Computed values

| Crystal | Case | Theory | Remark | ¹⁷O C_Q [MHz] |
|---|---|---|---|---|
| low-density non-crystalline InGaZnO$_4$ (mass density 5.53 g/cm³) | O atom (bonded to 1 In and 2 Zn; 3.51 Å from the defect) at interstitial H (charge -1; as a hydroxyl; nearest metals Zn at 2.5 Å, Zn at 2.5 Å, Zn at 2.7 Å, Zn at 3.2 Å and Zn at 3.6 Å) | HSE06 on r²SCAN geometries | such values missed their lab check; a learned potential made the glass; it may ionize in a larger cell; metals trap two of the electrons, and in HSE06 such forms are almost never as stable as charge +1; includes a lasting rearrangement of the glass | 4.60 |